DFT results

Ga2BaSi2 (Pnma, No. 62)
functional: DFT (r2SCAN)
plasma frequency: 1.64 eV
√⟨v_F²⟩: 4.45 ×10⁵ m/s
resistivity–mean free path product (ρλ): 87.8 ×10⁻¹⁶ Ω m²
ħω_p,min: 1.03 eV
Drude plasma energy (maximum over directions): 2.25 eV
ρ × λ (best axis): 50.2 ×10⁻¹⁶ Ω m²